monoclinic Ga5AsNSb3 (Cm, No. 8) was studied in AM05 (remark: doubtful: it includes the strain energy of another functional's geometry), where its energy of mixing from Ga5As2Sb3 and Ga5N2Sb3 in the Cm structure equals 2.201 meV/atom.